Calculated properties

r2SCAN predicts that an O atom (bonded to 1 In and 2 Zn; 2.90 Å from the defect) at an O vacancy (charge +2; the missing O was bonded to 4 In; nearest metals In at 1.7 Å, In at 2.5 Å, In at 2.7 Å, In at 2.7 Å and Zn at 3.5 Å) in non-crystalline In-Zn oxide of metal composition In:Zn = 1:1 (remark: such values missed their lab check; a learned potential made the glass; the structure isn't a minimum in HSE06) has a ¹⁷O quadrupole coupling C_Q (eQV_zz/h) of 4.79 MHz and a η (EFG) of 0.82.
HSE06 on r2SCAN geometries gives an O atom (bonded to 4 Zn; 2.86 Å from the defect) at an O vacancy with one H 2.6 Å away (charge -1; as H on metal; the missing O was bonded to 1 Ga and 2 Zn; the metals nearest to the vacant site are Zn at 1.4 Å, Zn at 1.5 Å, Zn at 1.8 Å, Ga at 2.5 Å and Zn at 2.9 Å) in non-crystalline Ga-Zn oxide of metal composition Ga:Zn = 1:5 (remark: such values missed their lab check; a learned potential made the glass; it may ionize in a larger cell; metals trap two of the electrons, and in HSE06 such forms are almost never as stable as charge +1) a ¹⁷O quadrupole coupling C_Q (eQV_zz/h) of -2.52 MHz.
LAK on r2SCAN geometries predicts that an O atom (bonded to 3 Ga at 1.86 to 1.93 Å) (the higher in coupling of 2 such) in amorphous Ga-Zn oxide (Ga:Zn = 5:1) (defect-free, quenched sample 7) (remark: such values missed their lab check; a learned potential made the glass) has a ¹⁷O quadrupole coupling C_Q (eQV_zz/h) of 4.51 MHz.
HSE06 on r2SCAN geometries predicts that an O atom (bonded to 2 In, 1 Ga and 1 Zn; 2.83 Å from the defect) at interstitial H (charge +1; as a hydroxyl; nearest metals Zn at 2.5 Å, Ga at 2.6 Å, In at 2.6 Å, Ga at 2.8 Å and Ga at 2.8 Å) in amorphous InGaZnO_x (In/Ga/Zn molar ratio 1/4/1) (remark: such values missed their lab check; a learned potential made the glass; includes a lasting rearrangement of the glass) has a ¹⁷O quadrupole coupling C_Q (eQV_zz/h) of -3.22 MHz.
LAK on r2SCAN geometries gives an O atom (bonded to 3 In and 1 Ga; 3.51 Å from the defect) at interstitial H (charge -1; as H on metal; nearest metals Ga at 1.5 Å, Ga at 2.5 Å, Ga at 2.7 Å, In at 2.9 Å and In at 3.2 Å) in amorphous InGaZnO_x (In/Ga/Zn molar ratio 2/3/1) (remark: such values missed their lab check; a learned potential made the glass; usually not the lowest form at this charge) a ¹⁷O quadrupole coupling C_Q (eQV_zz/h) of 2.06 MHz.
LAK on r2SCAN geometries gives an O atom (bonded to 2 In, 1 Ga and 1 Zn; to 1 In, 1 Ga and 1 Zn without the defect; 2.71 Å from the defect) at an O vacancy (charge +2; the missing O was bonded to 1 In and 2 Ga; nearest metals Ga at 1.7 Å, In at 2.3 Å, Ga at 2.9 Å, Ga at 3.0 Å and In at 3.5 Å) in amorphous InGaZnO_x (In/Ga/Zn molar ratio 3/2/1) (remark: such values missed their lab check; a learned potential made the glass; the sign means little, as η is near 1) a ¹⁷O quadrupole coupling C_Q (eQV_zz/h) of -4.27 MHz.
LAK on r2SCAN geometries predicts that an O atom (bonded to 2 Ga and 1 Zn; to 2 Ga and 2 Zn without the defect; 1.92 Å from the defect) at an O vacancy (charge +2; the missing O was bonded to 1 Ga and 3 Zn; nearest metals Ga at 2.0 Å, Zn at 2.1 Å, Zn at 2.7 Å, Zn at 2.8 Å and Ga at 3.4 Å) in amorphous InGaZnO_x (In/Ga/Zn molar ratio 1/3/6) (remark: such values missed their lab check; a learned potential made the glass) has a ¹⁷O quadrupole coupling C_Q (eQV_zz/h) of 5.52 MHz.
HSE06 on r2SCAN geometries gives an O atom (bonded to 1 In, 1 Ga and 2 Zn; 3.73 Å from the defect) at interstitial H (charge -1; as a hydroxyl; nearest metals In at 2.3 Å, In at 2.5 Å, Zn at 2.5 Å, Zn at 2.6 Å and Zn at 2.7 Å) in amorphous InGaZnO_x (In/Ga/Zn molar ratio 2/1/3) (remark: such values missed their lab check; a learned potential made the glass; metals trap two of the electrons, and in HSE06 such forms are almost never as stable as charge +1; the sign means little, as η is near 1) a ¹⁷O quadrupole coupling C_Q (eQV_zz/h) of -2.34 MHz.
r2SCAN predicts that an O atom (bonded to 2 In and 1 Ga; 3.10 Å from the defect) at an O vacancy (charge +2; the missing O was bonded to 3 Ga; nearest metals Ga at 2.0 Å, Ga at 2.2 Å, Ga at 2.3 Å, Ga at 3.2 Å and In at 3.5 Å) in amorphous In-Ga oxide (In:Ga = 1:1) (remark: such values missed their lab check; a learned potential made the glass) has a ¹⁷O quadrupole coupling C_Q (eQV_zz/h) of 6.45 MHz and a η (EFG) of 0.31.
r2SCAN gives an O atom (bonded to 1 In and 3 Zn; 3.81 Å from the defect) at interstitial H (charge -1; as a hydroxyl; nearest metals Zn at 2.5 Å, In at 2.8 Å, Zn at 2.9 Å, Zn at 3.1 Å and In at 3.1 Å) in non-crystalline In-Zn oxide of metal composition In:Zn = 1:2 (remark: such values missed their lab check; a learned potential made the glass; it may ionize in a larger cell; metals trap two of the electrons, and in HSE06 such forms are almost never as stable as charge +1) a ¹⁷O quadrupole coupling C_Q (eQV_zz/h) of 3.89 MHz and a η (EFG) of 0.59.
r2SCAN gives an O atom (neighbours Ga at 1.84 Å (which has 4 O), Ga at 1.85 Å (4 O), Ga at 2.10 Å (4 O); 2.41 Å from the defect) at interstitial H (charge -1; as H on metal; nearest metals Ga at 1.6 Å, Zn at 1.8 Å, Ga at 2.9 Å, Ga at 3.2 Å and Zn at 3.2 Å) in non-crystalline Ga-Zn oxide of metal composition Ga:Zn = 2:1 (remark: such values missed their lab check; a learned potential made the glass; usually not the lowest form at this charge) a ¹⁷O quadrupole coupling C_Q (eQV_zz/h) of 6.29 MHz and a η (EFG) of 0.65.
LAK on r2SCAN geometries predicts that an O atom (bonded to 2 In and 1 Ga at 1.86 to 2.12 Å) in non-crystalline In-Ga oxide of metal composition In:Ga = 1:2 (undefected host, quenched structure no. 6) (remark: such values missed their lab check; a learned potential made the glass) has a ¹⁷O quadrupole coupling C_Q (eQV_zz/h) of 5.03 MHz.